Computed values

r2SCAN gives Pt on Ge's site in rutile GeO2 (P42/mnm) (net spin 1 μB at charge +1 and 0 μB at charge 0) (remark: such values missed their lab check) an energy of the effective phonon mode at charge +1, 1D configuration coordinate for the +1/0 transition of 58 meV, an E_rel (q = 0, from the q = +1 geometry) of 0.60 eV, a Huang–Rhys factor S for relaxation in charge state 0 from the geometry of charge state +1 of 7.8, an energy of the effective phonon mode at charge 0, 1D configuration coordinate for the +1/0 transition of 66 meV and a photoluminescence linewidth at 0 K for recombination of a conduction-band electron with the defect in charge state +1 of 0.53 eV.
HSE06 gives a N vacancy next to a C atom occupying a Si lattice site (V_N–C_Si) in β-Si3N4 (on the N site with 3 Si neighbours at a mean 1.73 Å, net spin 1 μB at charge +2 and 0 μB at charge +1) (remark: one charge is never the lowest (negative U); such values missed their lab check) an energy of the effective phonon mode at charge +2, 1D configuration coordinate for the +2/+1 transition of 34 meV, an E_rel (q = +1, from the q = +2 geometry) of 1.72 eV, a Huang–Rhys factor S for relaxation in charge state +1 from the geometry of charge state +2 of 34, an energy of the effective phonon mode at charge +1, 1D configuration coordinate for the +2/+1 transition of 47 meV and a photoluminescence linewidth at 0 K for recombination of a conduction-band electron with the defect in charge state +2 of 0.67 eV.